DFT results

sapphire (Al$_2$O$_3$), substitutional Rh impurity at the Al site (Rh$_\text{Al}$), spin magnetic moments of 2 and 1 μB in charge states -2 and -3, respectively; HISS (remark: one charge is never the lowest (negative U); a lower electronic state was found; such values missed their lab check); vertical defect-to-conduction-band transition energy, initial charge -3 3.50 eV; vertical PL energy, valence band hole captured by the defect at q = -3 5.94 eV
GeH(SiH$_3$)(OH)–H in an aqueous environment, starting structure, before any attack on the bond at the dash; ωB97M-V/SMD//B3LYP-D4; Wiberg bond order between the central Ge and the leaving H 0.93; IAO partial charge of the central Ge 0.67 e; q$_{IAO}$(leaving H) -0.11 e; E$_{HOMO}$ -10.157 eV; LUMO energy (may be a diffuse state) 1.017 eV
single As adatom on a suspended As monolayer with the buckled hexagonal structure; rev-vdW-DF2 (remark: depends on the cell's size; not checked against measurements); neutral defect formation energy relative to bulk As 1.50 eV; formation energy when neutral (with As from the monolayer itself) 1.37 eV
HCl adsorbed on Ge(100)-(2×1) with one OH and one H per dimer, all OH on the same side of the row, coverage 0.78 per nm², reacted: split into Cl (on Ge) and OH2 (with OH from the surface, unbound), 1 Cl-H bond opened; HSE06-D3//r²SCAN+rVV10 (remark: not checked against measurements; other products may be lower); adsorption energy with surface reaction, referenced to the gas-phase molecule (exothermic negative) -1.28 eV